We ran HSE06 on monoclinic N1 Se15 V16 (space group Cm, #8) and found that its calculated energy band gap is 1.33 eV.

We ran HSE06 on monoclinic Ba4 C4 F2 Mg1 N8 (space group P2$_1$/c, #14) and found that its calculated energy band gap is 5.00 eV.

Experiment gives GeS (Pnma) a band gap of 1.6 eV. We ran G0W0 with spin-orbit coupling on orthorhombic GeS (space group Pnma) and found that its calculated energy band gap is 1.82 eV.

We ran HSE06 on cubic Si23 Sn1 (space group Pm$\bar{3}$n, #223) and found that its calculated energy band gap is 0.00 eV.

We ran HSE06 on half-Heusler ThPtSn and found that its calculated energy band gap is 1.08 eV.

When monoclinic Ba1 Mg2 O8 P2 (space group P2$_1$/c, #14) (spin-unpolarized) is calculated with r²SCAN0, the calculated energy band gap is 7.83 eV.

When trigonal Hf1 N2 Zn1 (space group P3m1, #156) is calculated with DD-r²SCANH with spin-orbit coupling, the calculated energy band gap is 3.49 eV.

When orthorhombic B2 Ni5 O10 Zr1 (space group Pmc2$_1$, #26) is calculated with r2SCAN, the calculated energy band gap is 1.39 eV.